First-principles data

crystal; space group; theory; remark; highest phonon wavenumber at q = 0 (without LO–TO splitting) [cm^-1]
lead zinc sulfide (PbZnS2); R-3m, no. 166; GGA-PBEsol; without LO-TO splitting; 269